DFT results

We ran r²SCAN on cubic Y<sub>6</sub>Al<sub>2</sub>CH(110) surface (space group Fm-3m) and found that its work function Φ is 3.19 eV.
When monoclinic Nb<sub>4</sub>Mo<sub>2</sub>C<sub>5</sub>(10-1) surface (space group C2/m) is calculated with r²SCAN, the work function Φ is 3.92 eV.
We ran r²SCAN on rhombohedral Fe<sub>4</sub>CoNi<sub>2</sub>(0001) surface (space group R-3m) and found that its work function Φ is 3.79 eV.
When tetragonal LuNi<sub>2</sub>B<sub>2</sub>C(110) surface (space group I4/mmm) (ISPIN = 1) is calculated with r²SCAN, the work function Φ is 3.86 eV.
When cubic TiW(221) surface (space group Fd-3m) is calculated with GGA-PBEsol, the work function Φ is 3.80 eV.
When monoclinic CuAsTeSe(102) surface (space group P2<sub>1</sub>/m) is calculated with r²SCAN, the work function Φ is 4.56 eV.
When orthorhombic MoOsB<sub>4</sub>(011) surface (space group Pmma) is calculated with r²SCAN, the work function Φ is 4.65 eV.
When trigonal MnAl<sub>6</sub>C<sub>4</sub>(10-10) surface (space group P-3m1) is calculated with r²SCAN, the work function Φ is 3.75 eV.
When rhombohedral InGeTe<sub>2</sub>(11-26) surface (space group R-3m) is calculated with r2SCAN+rVV10, the work function Φ is 4.42 eV.
We ran r²SCAN on monoclinic Fe<sub>2</sub>CoNi(11-2) surface (space group P2/m) and found that its work function Φ is 4.79 eV.
When orthorhombic BeGeP<sub>2</sub>(001) surface (space group Pmma) is calculated with r²SCAN, the work function Φ is 4.77 eV.
When tetragonal AgO(101) surface (space group P4<sub>2</sub>/mmc) is calculated with r²SCAN, the work function Φ is 5.51 eV.
We ran r²SCAN on tetragonal HfNb<sub>2</sub>C<sub>3</sub>(001) surface (space group P4/nmm) and found that its work function Φ is 3.61 eV.
When cubic Nb<sub>12</sub>GaGe<sub>3</sub>(111) surface (space group Fm-3) is calculated with r²SCAN, the work function Φ is 3.80 eV.
When monoclinic Zr<sub>8</sub>Tc(201) surface (space group C2/m) is calculated with r²SCAN, the work function Φ is 3.71 eV.
We ran r²SCAN on hexagonal PtS(11-22) surface (space group P6<sub>2</sub>22) and found that its work function Φ is 5.50 eV.